Calculated properties

At the scalar-relativistic r2SCAN level, an isolated neutral Xe–Hg atom pair (lowest electronic state found, relative to the separate atoms) (remark: not checked against measurements) shows an interaction energy at a separation of 0.4 Å of 9123.4 eV, an interaction energy at a separation of 0.45 Å of 6399.8 eV, an interaction energy at a separation of 0.5 Å of 4649.0 eV, an interaction energy at a separation of 0.6 Å of 2611.6 eV, an interaction energy at a separation of 0.7 Å of 1519.7 eV and an interaction energy at a separation of 0.8 Å of 925.9 eV. According to scalar-relativistic LDA, an isolated neutral P–Hf atom pair (lowest electronic state found, relative to the separate atoms) (remark: not checked against measurements) has an interaction energy at a separation of 0.25 Å of 10063.3 eV, an interaction energy at a separation of 0.3 Å of 6381.3 eV, an interaction energy at a separation of 0.35 Å of 4259.2 eV, an interaction energy at a separation of 0.4 Å of 2956.0 eV, an interaction energy at a separation of 0.45 Å of 2100.2 eV and an interaction energy at a separation of 0.5 Å of 1511.7 eV. At the scalar-relativistic PBE0 level, an isolated neutral In–Sb atom pair (lowest electronic state found, relative to the separate atoms) (remark: not checked against measurements) shows an interaction energy at a separation of 0.8 Å of 707.9 eV, an interaction energy at a separation of 0.9 Å of 452.7 eV, an interaction energy at a separation of 1 Å of 287.9 eV, an interaction energy at a separation of 1.1 Å of 182.6 eV, an interaction energy at a separation of 1.2 Å of 116.5 eV and an interaction energy at a separation of 1.3 Å of 75.01 eV. According to scalar-relativistic ωB97M-V, an isolated pair of neutral Cr and Br atoms (lowest electronic state found, relative to the separate atoms) (remark: not checked against measurements) has an interaction energy at a separation of 1.2 Å of 47.90 eV, an interaction energy at a separation of 1.3 Å of 30.50 eV, an interaction energy at a separation of 1.4 Å of 19.15 eV, an interaction energy at a separation of 1.5 Å of 11.61 eV, an interaction energy at a separation of 1.6 Å of 6.282 eV and an interaction energy at a separation of 1.8 Å of 0.231 eV. At the scalar-relativistic PBE0 level, an isolated neutral Ca–I atom pair (lowest electronic state found, relative to the separate atoms) (remark: not checked against measurements) shows an interaction energy at a separation of 1.2 Å of 88.82 eV, an interaction energy at a separation of 1.3 Å of 61.98 eV, an interaction energy at a separation of 1.4 Å of 43.80 eV, an interaction energy at a separation of 1.5 Å of 30.79 eV, an interaction energy at a separation of 1.6 Å of 21.41 eV and an interaction energy at a separation of 1.8 Å of 9.383 eV. According to scalar-relativistic LDA, an isolated pair of neutral Ca atoms (lowest electronic state found, relative to the separate atoms) (remark: not checked against measurements) has an interaction energy at a separation of 0.2 Å of 7765.0 eV, an interaction energy at a separation of 0.25 Å of 4985.5 eV, an interaction energy at a separation of 0.3 Å of 3290.3 eV, an interaction energy at a separation of 0.35 Å of 2255.4 eV, an interaction energy at a separation of 0.4 Å of 1602.3 eV and an interaction energy at a separation of 0.45 Å of 1169.1 eV. At the scalar-relativistic PBE0 level, an isolated neutral Mg–Pd atom pair (lowest electronic state found, relative to the separate atoms) (remark: not checked against measurements) shows an interaction energy at a separation of 0.2 Å of 10059.3 eV, an interaction energy at a separation of 0.25 Å of 6170.3 eV, an interaction energy at a separation of 0.3 Å of 4043.6 eV, an interaction energy at a separation of 0.35 Å of 2807.0 eV, an interaction energy at a separation of 0.4 Å of 2017.0 eV and an interaction energy at a separation of 0.45 Å of 1455.1 eV. According to scalar-relativistic ωB97M-V, an isolated pair of neutral He and Ta atoms (lowest electronic state found, relative to the separate atoms) (remark: not checked against measurements; lacks spin-orbit coupling, which matters here) has an interaction energy at a separation of 1.2 Å of 8.629 eV, an interaction energy at a separation of 1.3 Å of 5.442 eV, an interaction energy at a separation of 1.4 Å of 3.445 eV, an interaction energy at a separation of 1.5 Å of 2.215 eV, an interaction energy at a separation of 1.6 Å of 1.474 eV and an interaction energy at a separation of 1.8 Å of 0.769 eV.